{"compound": "zincblende indium(III) phosphide", "system": "P interstitial (P_{i}), spin magnetic moments of 1 and 0 μB in charge states 0 and -1, respectively", "method": "HSE06", "mass-weighted displacement ΔQ between the charge states (0/-1) [amu^½ Å]": 7.97, "largest displacement of an atom between the charge states (0/-1) [Å]": 0.40}
{"compound": "Mg on Ga's site with added H near the interface of Si3N4 on the polar faces of Al0.25Ga0.75N", "system": "3.1 Å from interface 1 on the Al0.25Ga0.75N side, metal-face Al0.25Ga0.75N(0001) in contact with Si3N4", "method": "r2SCAN", "remark": "one site in one model; its depth differs with its charge; not checked against measurements", "binding energy (positive if bound) relative to interstitial H 5.8 Å into the Al0.25Ga0.75N (Fermi level at the VBM of Al0.25Ga0.75N) [eV]": 1.52, "binding energy (positive if bound) relative to interstitial H 5.8 Å into the Al0.25Ga0.75N (Fermi level at mid-gap of Al0.25Ga0.75N) [eV]": 1.52, "binding energy (positive if bound) relative to interstitial H 5.8 Å into the Al0.25Ga0.75N (Fermi level at the CBM of Al0.25Ga0.75N) [eV]": 1.00}
{"compound": "zinc-blende SiGe", "space_group": "F-43m", "system": "Co on Si's site, an ordered alloy, charge 0, spin 1/2, about C3v symmetry, nucleus: Si with 4 Ge at 2.39 to 2.40 Å, 3.92 Å from the atom with the most spin, mean of 3 alike", "method": "HSE06", "remark": "may be spin-contaminated", "net spin on the atom (in its Voronoi cell) [electrons]": 0.000, "net s spin on the atom (in its PAW sphere) [electrons]": 0.001, "net p spin on the atom (in its PAW sphere) [electrons]": -0.004, "net d spin on the atom (in its PAW sphere) [electrons]": 0.001}
{"compound": "amorphous gallium zinc oxide with an atomic Ga:Zn ratio of 2:1", "system": "Ga atom (bonded to 4 O; 2.75 Å from the defect) at interstitial H (charge +1; as a hydroxyl; nearest metals Ga at 2.5 Å, Ga at 2.6 Å, Ga at 2.7 Å, Zn at 2.9 Å and Ga at 2.9 Å)", "method": "r2SCAN", "remark": "not checked against measurements; a learned potential made the glass; includes a lasting rearrangement of the glass; without the cell's charged background, about 0.2 eV higher per unit of positive charge; with the core hole its sign may differ", "initial-state Ga 1s binding-energy shift (relative to its element's mean in the defect-free film) [eV]": -0.06, "initial-state Ga 1s binding-energy shift (relative to the same atom without the defect) [eV]": 0.13}
{"compound": "clean W(110)", "system": "surface W atom (bonded to 10 W, and to I of the adsorbate; level with the adsorbate-free surface's top heavy atom; one of 2 alike) beside intact adsorbed EtI, 0.88 nm⁻² coverage", "method": "r2SCAN+rVV10", "remark": "at best metastable, as a reacted form is lower", "shortest bond length W-W [Å]": 2.71, "longest bond length W-W [Å]": 3.19, "bond length W-I (to the adsorbate) [Å]": 2.81}
{"compound": "monoclinic hafnia", "space_group": "P2_1/c", "system": "Sc-on-Hf substitution neighboring the Cu interstitial (Sc_{Hf}–Cu_{i}), charge -1, spin 1/2, about C1 symmetry, nucleus: O with 4 Hf at 2.12 to 2.30 Å, 2.9 Å from the atom with the most spin", "method": "DD-PBE0 on HSE06 geometries", "remark": "this charge is never the stable one", "isotropic ¹⁷O hyperfine coupling a [MHz]": -14.4, "axial ¹⁷O hyperfine coupling b (A∥ = a + 2b) [MHz]": -7.47, "quadrupole coupling eQVzz/h of ¹⁷O [MHz]": -0.45, "net spin on the atom (in its Voronoi cell) [electrons]": 0.067}
{"compound": "single Sn atom adsorbed at the B step edge (triangular microfacet) of Pd(111)", "method": "transition-state theory on RPBE with PBEsol's prefactor", "remark": "the same calculation in r2SCAN+rVV10 missed its lab check on barriers; the slab's magnetism may be an artefact", "rate per path of hopping on the terrace (25 °C) [s⁻¹]": 1.5e+10, "rate per path of hopping on the terrace (100 °C) [s⁻¹]": 3.8e+10}
{"compound": "sublimation Mg2(C9H21Si2)4(s) → Mg2(C9H21Si2)4(g) (C9H21Si2 has SMILES C[Si](C)(C)C=C[CH-][Si](C)(C)C)", "system": "molecular solid, SG P21, 2 f.u./primitive cell", "method": "PBE0-D4//rev-vdW-DF2", "remark": "the same calculation in rev-vdW-DF2 missed its lab check on differences between like compounds", "static sublimation energy (no vibrations) [kJ/mol]": 175.0, "sublimation enthalpy at 298 K (estimated as the static energy minus 2RT) [kJ/mol]": 170.1, "D4 dispersion part of the static sublimation energy [kJ/mol]": 214.1}
{"compound": "(2×2)-O/Ru(0001) (0.25 ML, hcp hollow)", "system": "surface Ru atom (bonded to 9 Ru, and to Br and Ti of the adsorbate; 1.2 Å below the adsorbate-free surface's top heavy atom; one of 2 alike) beside reacted TiBr4 (split into Br3Ti (on O and Ru) and Br (on Ru)), 0.99 nm⁻² coverage", "method": "RPBE ΔSCF on r2SCAN+rVV10 geometries", "remark": "its lab check passed, but had no case like this; other products may be lower", "core-level Ru 3d5/2 binding energy (from the Fermi level, calibrated to one measured line) [eV]": 279.72, "core-level Ru 3d5/2 binding-energy shift (relative to the substrate's own line) [eV]": -0.28}
{"compound": "γ-InSe (R3m) with N on 6.25% of the Se sites (1.1×10²¹ cm⁻³)", "system": "bulk layered crystal, periodic array of neutral dopants, site beside 3 In (in its layer's upper half, along z), at the undoped r2SCAN+rVV10 lattice, site symmetry 3m, no spin-orbit coupling", "method": "TASK on r2SCAN+rVV10 geometries", "remark": "not checked against measurements; another form is close in energy, and other methods may prefer it; its carriers are neither clearly free nor bound; the valence band edge is ill-defined", "shift on doping of the lowest level into which the valence band edge splits (minority spin) [eV]": -0.688, "spectral weight of the lowest level into which the valence band edge splits (minority spin) [%]": 28, "shift on doping of the second-lowest level into which the valence band edge splits (minority spin) [eV]": 0.373, "spectral weight of the second-lowest level into which the valence band edge splits (minority spin) [%]": 64}
{"compound": "Ru segregant at the N-terminated Mo(110)/WC-type TaN(0001) coincidence interface", "system": "substituting on the most compressed Mo site, one solute atom per 1.05 nm², matched at 15:14 surface cells, rotated by 0.4°, TaN strained by 1.4% and -0.7%", "method": "r2SCAN", "remark": "not checked against measurements; an idealized interface, with no sites tried inside the TaN", "segregation energy from a substitutional site in bulk Mo (negative if bound) [eV]": 0.36}
{"compound": "Gd-doped antipolar orthorhombic Pbca Hf0.5Zr0.5O2 with 12.5% Gd on the cation sites and 3.12% charge-compensating O vacancies on the O sites", "system": "Hf14Zr14Gd4O62 SQS supercell, one configuration, matched to the polar phase's (111) plane at 0% biaxial strain, own lowest-energy orientation", "method": "PBEsol", "remark": "not checked against measurements", "shortest edge of the pseudocubic cell [Å]": 5.067, "middle edge of the pseudocubic cell [Å]": 5.134, "longest edge of the pseudocubic cell [Å]": 5.238}
{"compound": "amorphous In-Ga-Zn oxide (In:Ga:Zn = 1:4:1)", "system": "O atom (bonded to 3 Ga at 1.87 to 2.09 Å), defect-free, quenched sample 4", "method": "r2SCAN", "remark": "such values missed their lab check; a learned potential made the glass", "quadrupole coupling C_Q of ¹⁷O [MHz]": 5.10, "field-gradient asymmetry η": 0.51}
{"compound": "rutile GeO2", "space_group": "P42/mnm", "system": "Hg on Ge's site, net spin 0 μB at charge +2 and 1 μB at charge +1", "method": "r2SCAN", "remark": "one charge would lose its carrier to a band", "mass-weighted displacement ΔQ between the charge states (+2/+1) [amu^½ Å]": 0.92, "largest displacement of an atom between the charge states (+2/+1) [Å]": 0.09}
{"compound": "reaction HI* + O* → OH* + I* on Al-terminated D023-ZrAl3(110)", "method": "harmonic transition-state theory on optB88-vdW//rev-vdW-DF2", "remark": "the same calculation in rev-vdW-DF2 missed its lab check on barriers; no saddle was found on the path", "log10 of the forward rate constant in s⁻¹ (200 °C, per site at unit coverages)": 11.5, "log10 of the forward rate constant in s⁻¹ (300 °C, per site at unit coverages)": 11.9, "log10 of the forward rate constant in s⁻¹ (400 °C, per site at unit coverages)": 12.1, "log10 of the backward rate constant in s⁻¹ (300 °C, per site at unit coverages)": 2.0}
{"compound": "MoF6* + H* → MoF5* + HF* step on the (110) facet of tetragonal-phase MoSi2 with Mo/Si termination", "method": "r2SCAN+rVV10//rev-vdW-DF2", "remark": "the same calculation in rev-vdW-DF2 missed its lab check; the saddle is only one stage's, and another may be higher; a lower path, on which other bonds change too, may exist; DFT didn't follow the whole path; the saddle is mainly another motion than the bond's breaking", "activation barrier from the separately adsorbed reactants [eV]": 1.40}